Calculated properties

ωB97M-V//ωB97X-D3(BJ) gives the gas-phase dissociative electron attachment e⁻ + YPhCl2 → YPhCl⁻ (rearranged) + Cl (remark: not checked against measurements) a thermodynamic threshold (T = 0 K) of 4.22 eV.
RPBE predicts that interfacial S at coincident Cu(111)/W(110) (1 solute per 1.11 nm², 10:8 surface unit cell match, twist angle 5.3°, W strain -0.3% and -2.3%) (remark: not checked against measurements; an idealized interface, with no sites tried inside the W) has a lowest segregation energy, referenced to a substitutional site in bulk Cu (negative values favour segregation) of -0.64 eV.
r2SCAN predicts that the recoil ejection of SiI from the surface of Si(111) with one Si-H bond per outermost atom, of which 2.6 per nm² are converted to Si-I (SiI group with 3 Si–Si bonds to the solid and its Si at 2.48 Å below the outermost atom, launched as a whole along the outward normal, 1.15 nm² surface cell, T = 0 K) (remark: on a coarse k-mesh that may miss the band edges) has a theoretical band gap Eg of the slab prior to recoil of 1.46 eV.
HSE06 on r²SCAN+rVV10 geometries gives a free-standing (0001) film of 4 cation layers cut from hexagonal (P-3m1) La2O3 (indexed on a 3.9 × 3.9 × 6.1 Å cell, 2×2 cell, with 1 × (3 O replaced by 2 N) on each face per 53 Å² cell) (remark: this method missed its lab check; the k-mesh can miss a band edge) an ionisation energy from the bulk band edge (mean of both faces) of 5.94 eV.
DD-r²SCAN gives a pair made of interstitial O and Ge at the Al position in alpha-Al2O3 in R-3c (ground-state structure at each charge state q) (remark: not checked against measurements) an algebraically smallest eigenvalue of Pij, the elastic dipole tensor, in the -1 charge state with EF at the valence-band edge (positive if the crystal expands) of 6.6 eV, a middle of the three eigenvalues of the elastic dipole P, charge state q = -1, Fermi level pinned at the VBM, P > 0 for expansion of 21.6 eV and a maximum eigenvalue of the elastic dipole tensor Pij for q = -1 and EF = E_VBM (positive = expansive) of 24.6 eV.
r²SCAN+rVV10 predicts that the reaction C=C + HCl → C(Cl)-CH of one molecule with one C=C bond in hydrogenated amorphous carbon (a-C:H) with 36% H (modelled as C96H54) (at one 1.34 Å bond picked for a low transition state, with the attacked C bonded to 3 C, and the double bond's other C to 1 H and 2 C at angles of 110° and 126° to the bond, at the transition state) (remark: the glass is a bond-switching model) has a partial-Hessian imaginary frequency (remaining host atoms fixed) of 109 cm⁻¹, a distance from the attacked C to the double bond's other C of 1.42 Å, a distance from the molecule-derived Cl to the attacked C site of 3.14 Å, a distance of the transferred hydrogen atom from the molecule's chlorine atom of 1.96 Å and a distance from the double bond's other C to the transferred H of 1.19 Å.
PBEsol on r²SCAN geometries predicts that Ge at the Mo position in AlMo3 in Pm-3n (chemical-potential range limited by precipitation of the pure elements or by vacancies forming spontaneously, without other compounds as competing phases) (remark: not checked against measurements) has a heat of solution of bulk germanium at the Mo-rich limit of 1.47 eV and a heat of solution of bulk germanium at the Al-rich limit of 1.16 eV.
r²SCAN+rVV10//rev-vdW-DF2 predicts that the reaction HCOOH* → HCOO* + H* on Ru(10-15) precovered with 2.2 tmm per nm² (1.35 nm² cell, tmm: trimethylenemethane) (remark: the same calculation in rev-vdW-DF2 missed its lab check on clean surfaces' barriers; the layer has a lower arrangement that the search missed; the barrier may be too high, as the path starts above the reactants' lowest state; counts from the reactant's rearranged layer; the top may be too high, as its layer is in a higher form than the reactant's; the search may have missed a lower arrangement of the layer; any barrier to entering the layer is left out) has an Ea,app (from the gas-phase reactant) of -0.70 eV.
r2SCAN predicts that an added chlorine atom in amorphous Ti42Si8N50 (in one cell, at the most stable site, with nearby atoms Ti 2.45, Ti 2.50, Ti 2.56, Ti 2.60, N 2.78, Si 2.81 Å away) (remark: a most stable site has a host atom moved to another place, and a lower one may have been missed; a learned potential made the glass) has a lowest of the three local vibrational mode (LVM) frequencies of Cl in the frozen host of 212 cm⁻¹, a Cl local vibrational mode (LVM) frequency (middle of three, fixed host) of 251 cm⁻¹ and a ν_max of the three Cl modes (host fixed) of 302 cm⁻¹.
HSE06 predicts that a pair made of Nb at the Zr position and Mg at the Zr position in baddeleyite (ZrO2) (ground-state structure at each charge state q) (remark: its two charges lie on unlike sites or axes; not checked against measurements) has an E(−1/−2) - E_VBM of 4.29 eV, a pressure coefficient of ε(-1/-2) − EV of 14 meV/GPa and a pressure coefficient of the (-1/-2) transition level relative to the conduction band, as depth below the CBM of -18 meV/GPa.
HSE06-D3(BJ)//r²SCAN+rVV10 predicts that the reaction O-H* + O-Zr(C5H5)(NMe2)2* → (O)2Zr(C5H5)(NMe2)* + HNMe2 (later ligand exchange; following O-H* + ZrCp(NMe2)3 → O-Zr(C5H5)(NMe2)2* + HNMe2; the grafted Zr is bonded to one O of the surface; one surface proton has also moved) on amorphous Ta2O5 with 4.7 OH per nm² (1.27 nm² cell) (remark: r2SCAN+rVV10 missed its lab check on barriers; a higher saddle may lie on the way; one patch of a glass that a learned potential made; the forward barrier counts from a state in which a bond has already changed; the saddle covers only a later part of the step; the saddle may be that of another motion; the starting surface has a lower form) has a forward barrier from the beginning of the reaction path of 0.19 eV and a max(Ej − Ei) over all states i and later states j of the reaction path, including the desorbed state of 0.87 eV.
r2SCAN predicts that chlorine interstitial (Cl_i) in a-In-Ga-Zn-O with In:Ga:Zn = 1:1:4 (at a site where it rests at charge -1 as a chloride ion, with Cl bonded to Zn at 2.45 Å, Zn at 2.49 Å, Zn at 2.65 Å, Zn at 2.76 Å, Fermi level at the conduction band minimum, against ½Cl2) (remark: a learned potential made the glass; not checked against measurements; one site in one model; includes a lasting rearrangement of the glass) has a defect formation energy, q = -1 of -1.03 eV.
LAK on r²SCAN geometries gives a Ga atom (bonded to 5 O; 3.29 Å from the defect) at interstitial H (charge -1; as H on metal; nearest metals In at 1.8 Å, In at 3.0 Å, Ga at 3.1 Å, Ga at 3.2 Å and Ga at 3.2 Å) in amorphous In-Ga-Zn-O (In:Ga:Zn = 1:4:1) (remark: such values missed their lab check; a learned potential made the glass; usually not the lowest form at this charge; includes a lasting rearrangement of the glass) a ⁷¹Ga quadrupole coupling constant (C_Q) of -9.4 MHz.
LAK on r²SCAN geometries gives an O atom (bonded to 2 In and 1 Zn; 3.49 Å from the defect) at an O vacancy with one H 3.1 Å away (charge -1; as H on metal; the missing O was bonded to 1 In, 1 Ga and 2 Zn; the metals nearest to the vacant site are In at 1.7 Å, In at 2.1 Å, Zn at 2.2 Å, Ga at 2.7 Å and Zn at 3.2 Å) in amorphous In-Ga-Zn oxide (In:Ga:Zn = 1:1:2) (remark: such values missed their lab check; a learned potential made the glass; metals trap two of the electrons, and in HSE06 such forms are almost never as stable as charge +1; includes a lasting rearrangement of the glass) an electric quadrupole coupling constant C_Q of the O-17 nucleus of 2.65 MHz.
r²SCAN with semicore states predicts that an O atom (bonded to 3 Zn at 1.84 to 1.92 Å) in amorphous gallium zinc oxide with an atomic Ga:Zn ratio of 1:5 (melt-quench model no. 4, without defects) (remark: such values missed their lab check; a learned potential made the glass) has an electric quadrupole coupling constant C_Q of the O-17 nucleus of 3.20 MHz.
r2SCAN predicts that Be at the Si position in RuSi in Pm-3m (remark: not checked against measurements; may not be converged with the cell's size) has a Be impurity formation energy, referenced to bulk Be and bulk Si of -0.53 eV.
r²SCAN on HSE06 geometries predicts that Zr on Hf's site next to Zr on Hf's site in HfO2 in Pca21 (charge -1, spin 1/2, about C1 symmetry, nucleus: Zr with 7 O at 2.08 to 2.40 Å, part of the defect, 3.23 Å from the atom with the most spin) (remark: hardly checked against measurements for such a metal; the electron may be partly the host's own; the orbital term is left out, and may be large; the isotropic part lacks core polarization; in a test radical the isotropic part was over 25% off the all-electron value) has an axial hyperfine parameter b of ⁹¹Zr (defined by A∥ = a + 2b) of -7.90 MHz.
HSE06 gives interstitial H in zinc-blende InP in F-43m (charge 0, spin 1/2, about C3v symmetry, nucleus: P with 4 In at 2.55 to 2.58 Å, 2.58 Å from the atom with the most spin, mean of 3 alike) (remark: this charge is never the stable one; the isotropic part lacks core polarization) a smallest-magnitude principal value of the ³¹P hyperfine tensor of 146 MHz, an intermediate-magnitude principal value of the ³¹P hyperfine tensor of 149 MHz and a ³¹P A-tensor principal component of greatest magnitude of 203 MHz.
RPBE//r²SCAN+rVV10 gives the removal of one surface atom as TiBr4(g) on TiO2 (anatase) (001) surface, clean before treatment, with O loss of 7.0 atoms/nm² compensated by 2 Br per lost O (1.28 nm² surface cell) (remark: not checked against measurements; a rebuilt layer, which a real surface needn't reach; an upper bound; the starting surface has a lower form) a lowest removal energy found among the sites, with any ligands supplied by the surface of -2.10 eV.
r²SCAN with semicore states predicts that an O atom (bonded to 2 In and 1 Zn at 1.90 to 2.08 Å) in amorphous In-Ga-Zn-O (In:Ga:Zn = 2:1:2) (melt-quench model no. 5, without defects) (remark: such values missed their lab check; a learned potential made the glass) has an electric quadrupole coupling constant C_Q of the O-17 nucleus of 4.34 MHz.
r²SCAN with semicore states predicts that an O atom (bonded to 1 In and 2 Ga at 1.81 to 2.21 Å) in amorphous In-Ga oxide (In:Ga = 1:2) (defect-free, quenched sample 6) (remark: such values missed their lab check; a learned potential made the glass) has an electric quadrupole coupling constant C_Q of the O-17 nucleus of 5.40 MHz.
PBEsol on HSE06 geometries gives a pair made of the H interstitial and As at the N position in GaN (charge 0, spin 1/2, about Cs symmetry, nucleus: As with 4 Ga at 2.27 to 2.30 Å, part of the defect, 3.21 Å from the atom with the most spin) (remark: this charge is never the stable one; the isotropic part lacks core polarization; in a test radical the isotropic part was over 25% off the all-electron value) a ⁷⁵As isotropic hfcc of 13.7 MHz and a ⁷⁵As anisotropic HFCC (A∥ − A_iso)/2 of 0.80 MHz.
r²SCAN+rVV10 predicts that the short-circuited Mo(110)/Pca2_1-ZrO2(001)/Mo(110) heterostructure (8 cation planes thick, bcc Mo strained to fit the film, abrupt single-domain model, polarization counted from cubic fluorite, with 1/2 F added for each outermost cation at its top interface, polarized toward the top interface, planes counted from the interface that the polarization points away from) (remark: not checked against measurements) has a plane-resolved DOS at E = EF in cation plane no. 7 of 0.0053 per eV per cation and a plane-resolved DOS at E = EF in cation plane no. 8 of 0.11 per eV per cation.
LC-ωPBE-D3(BJ)/SMD//B3LYP-D4 with no outer waters gives the formation of [Zr(C4H5NO4)(OH)2(H2O)2] from [Zr(OH)4(H2O)2] and C4H7NO4 in aqueous solution with release of 2 H2O (ligand, in any protonation state: iminodiacetate) (remark: not checked against measurements, and ωB97M-V/SMD's mean absolute error on binding constants is 9.3 log units) a log_10 K (25 °C) of 15.7.
HSE06 on r²SCAN geometries gives an O atom (neighbours Zn at 1.83 Å (which has 3 O), Zn at 1.96 Å (4 O), Zn at 2.02 Å (4 O), In at 2.40 Å (6 O); 2.82 Å from the defect) at an O vacancy (charge +2; the missing O was bonded to 1 Ga and 3 Zn; nearest metals Zn at 2.2 Å, Ga at 2.2 Å, Zn at 2.2 Å, Zn at 2.6 Å and Ga at 3.2 Å) in amorphous In-Ga-Zn-O (In:Ga:Zn = 2:1:3) (remark: such values missed their lab check; a learned potential made the glass; includes a lasting rearrangement of the glass) an electric quadrupole coupling constant C_Q of the O-17 nucleus of 1.80 MHz and an electric field gradient asymmetry parameter of 0.15.
LAK on r²SCAN geometries predicts that a Zn atom (bonded to 4 O; 2.44 Å from the defect) at interstitial H (charge -1; as H on metal; nearest metals In at 1.8 Å, In at 2.2 Å, Zn at 2.4 Å, Ga at 3.1 Å and Ga at 3.3 Å) in amorphous InGaZnO4 (remark: such values missed their lab check; a learned potential made the glass; usually not the lowest form at this charge; includes a lasting rearrangement of the glass) has a ⁶⁷Zn quadrupolar coupling constant C_Q of -21.8 MHz.
rev-vdW-DF2 gives the band of the C-C stretch of CH2 bonded to C and two Mo (mixed with the wag of CH2 bonded to C and two Mo; one mode per cell) at the reacting site after the step Et* → CH2=CH2* + H* (earlier: Et is adsorbed alone) on Mo(110) with no preadsorbed species (cell area 1.1 nm²) (remark: the product may have lower forms) a mean length of the bonds involved in the stretch of 1.502 Å.
LDA predicts that Janus monolayer PbGeSe2 of SnS type with Ge–Se in the top sublayer and Pb–Se in the bottom sublayer (polar shift along the rectangular-cell diagonal, fully relaxed) (remark: not checked against measurements) has an energy relative to the polar phase of 11.52 meV per 4-atom cell.
optB88-vdW//rev-vdW-DF2 gives the elementary step Co(CO)3(NO)* ⟶ Co(CO)3* + NO* on CoSi2(111) (Si termination) precovered with 2.7 N(CH3)2/nm² (surface cell area 1.12 nm²) (remark: the same calculation in rev-vdW-DF2 missed its lab check on clean surfaces' barriers; DFT didn't follow the whole path) a forward activation barrier from the adsorbed reactant of 0.21 eV.
a mean-field microkinetic model on optB88-vdW//rev-vdW-DF2 (worse than guessing on published processes) gives the NiCl2(TMEDA)/SiH2I2 thermal ALD process for NiSi on NiSi(111) with mixed Ni/Si termination (doses: 10 Pa for 2 s then 100 Pa for 10 s, with 5 s purges, tmeda: tetramethylethylenediamine) (remark: this model missed its lab check; growth from the precursor alone may be false; the model has no sink for the precursor's carbon, so any that stays limits growth; some by-products' volatility is assumed; no growth of NiSi, with solid NiI2 favoured; that may be false, as this functional puts deposition too far uphill) a net GPC (Ni, 100 °C) of 0.00 atoms/nm² and a net GPC (Si, 100 °C) of 0.00 atoms/nm².
r²SCAN+rVV10 predicts that a shorted capacitor of polar (Pca21) HfO2 (001) between N-ended TiN(111) electrodes (8 cation planes thick, rock-salt TiN strained to fit the film, abrupt single-domain model, polarization counted from cubic fluorite, planes counted from the interface that the polarization points away from) (remark: not checked against measurements; an electrode reconstructed) has a plane-resolved DOS at E = EF in cation plane no. 1 of 0.00045 per eV per cation, a plane-resolved DOS at E = EF in cation plane no. 2 of 2.3e-05 per eV per cation, a plane-resolved DOS at E = EF in cation plane no. 3 of 1.8e-06 per eV per cation, a plane-resolved DOS at E = EF in cation plane no. 4 of 6.6e-07 per eV per cation, a plane-resolved DOS at E = EF in cation plane no. 5 of 4.6e-06 per eV per cation and a plane-resolved DOS at E = EF in cation plane no. 6 of 3.9e-05 per eV per cation.
optB88-vdW//rev-vdW-DF2 gives the reaction Sc(MeCp)3* → Sc(cyclo[C(CH2)CHCHCHCH])(MeCp)2* + H* on Al/Sc-terminated Al3Sc(111) precovered with 6.9 CH3 per nm² (surface cell area 2.03 nm²) (remark: the same calculation in rev-vdW-DF2 missed its lab check on clean surfaces' barriers; the surface itself rearranges; the layer rearranges into a higher form than its reference, and a lower one may exist; it binds differently on the clean surface) a transition-state energy relative to that on the clean surface, both referenced to the gas phase of 1.03 eV.